Simulation summary

Crystal  Symmetry  System  Method  Remark  Result
β-Ti3Au  Pm-3n  -  LDA (VWN)  doubtful: the average over energy may be far from the value at the Fermi level itself, and can even change the other way  N(E) within ~0.2 eV of E_F 1.007 states/eV per atom
TiNiGeSi  Pm  -  optB88-vdW  -  N(E) within ~0.2 eV of E_F 0.600 states/eV per atom
palladium nickel silicide PdNiSi  P3m1  [1-100] axis strained by +1.5%, remaining dimensions unchanged  optB88-vdW  doubtful: it relaxed to a cell whose proportions differ from the given one's by over 8%  N(E) within ~0.2 eV of E_F 0.428 states/eV per atom; ΔE vs. the undeformed cell 2.304 meV/atom; tension-positive uniaxial stress 3.457 GPa
tantalum molybdenum telluride TaMoTe4  -  nanosheet  r2SCAN+rVV10  -  N(E) within ~0.2 eV of E_F 0.642 states/eV per atom
hafnium tantalum germanide HfTa2Ge6  C222  -2% (100) biaxial strain  PBEsol  -  N(E) within ~0.2 eV of E_F 0.245 states/eV per atom; ΔE vs. the undeformed cell 17.53 meV/atom; half-trace of the in-plane stress tensor (compression negative) -8.810 GPa
Hf2TiSe6  P-3m1  +2.4% biaxial strain in the (11-20) plane, other dimensions held  PBE+D3(BJ)  doubtful  N(E) within ~0.2 eV of E_F 0.123 states/eV per atom
intermetallic HfTa  P4/mmm  -  PBE  -  N(E) within ~0.2 eV of E_F 1.389 states/eV per atom; average Fermi velocity 4.284 10⁵ m/s
strontium niobium titanium oxide Sr2NbTiO6  P4/mmm  -  PW91  -  N(E) within ~0.2 eV of E_F 0.204 states/eV per atom